| formula | case | functional | remark | ground-state net Bader charge on the zirconium atom [e] | on-site electron population difference, core-hole state minus ground state, in bands within ~1 eV of E_F |
|---|---|---|---|---|---|
| TiN(111)/orthorhombic Hf0.5Zr0.5O2/TiN(111) stack | Zr atom (bonded to 6 O at 2.07 to 2.31 Å and 1 F at 2.16 Å; bonded to the added F; 2.8 Å into the orthorhombic Hf0.5Zr0.5O2 from the electrode's outer plane that the polarization points towards) at interstitial F (1.1 Å outside the electrode's outer plane that the polarization points towards) in a stack | r²SCAN | one small model of the interface; the stack's own moments are left out | 2.61 | 1.22 |